We ran DFT (r2SCAN) on Eu₂PBr (space group R3̄m) (+1% uniaxial strain along [11-20]) and found that its mean magnitude of the group velocity on the Fermi surface is 0.503 10⁵ m/s, its spin polarisation of the electronic states near the Fermi level is 96.62 % and its largest atomic spin magnetic moment is 6.520 μ_B.

We ran MS1 on NiAs-type scandium monotelluride (space group P6₃/mmc) (-0.8% uniaxial strain along [11-20]) (remark: doubtful) and found that its mean magnitude of the group velocity on the Fermi surface is 3.296 10⁵ m/s.

When omega-titanium (+0.5% uniaxial strain along [0001]) is calculated with rMS-RPBEl, the mean magnitude of the group velocity on the Fermi surface is 2.132 10⁵ m/s, the elastic strain energy is 0.219 meV per atom and the σ_uniaxial (tensile > 0) is 1.279 GPa.

When AuZn₂ (space group Immm) (on the lattice of AuAg2) is calculated with DFT (r2SCAN) (remark: doubtful), the mean magnitude of the group velocity on the Fermi surface is 12.37 10⁵ m/s.